- low-density amorphous InGaZnO4 (4.75 g/cm³), defect-free: HSE06 on r2SCAN geometries (remark: such values missed their lab check; a learned potential made the glass) mean absolute C_Q(¹⁷O), avg. of 8 quenched samples 4.45 MHz, minimum over 8 quenched structures of the average absolute quadrupolar coupling C_Q for ¹⁷O 4.12 MHz, average magnitude of the ¹⁷O quadrupole coupling constant C_Q, highest of 8 melt-quenched structures 4.62 MHz, scatter (1σ) of the mean size of the quadrupole coupling C_Q of ¹⁷O (over 8 quenched samples) 0.15 MHz, mean size of the quadrupole coupling C_Q of ⁶⁷Zn (mean over 8 quenched samples) 28.5 MHz, mean size of the quadrupole coupling C_Q of ⁶⁷Zn (lowest of 8 quenched samples) 24.8 MHz